At the r2SCAN meta-GGA level, the (100) surface plane of monoclinic Nb2Te2Se (C2/m) shows a ΔE_ads(OH) at the r²SCAN level of -0.14 eV, a ΔE_ads(OOH) at the r²SCAN level of 3.23 eV and an E_ads(OH) − E_ads(OOH) (r2SCAN) of -3.371 eV.